DFT-PBEsol predicts that a neutral Bi-on-Te antisite (next to 3 Mn) in a sheet of MnBi2Te4 (under +0.8% of biaxial strain in its plane, 28-atom cell) has a net spin moment of the cell of 19 μB and a largest spin moment on one atom of 4.053 μB.